At the DFT (PBEsol) level, a (001) slab of CsC2N5 [C2/c, #15] (15.0 Å film) shows an ionization energy of 6.54 eV.